crystal	space group	case	method	remark	absorption onset (α = 1 μm⁻¹) [eV]
Ag3AsSe4	Pmn21	gap: HSE06, wavelength: 589, thickness: 500	r²SCAN with independent particles and HSE06's gap, where absorption reaches 1 per μm	by direct transitions alone, 0.12 eV above the indirect gap	1.05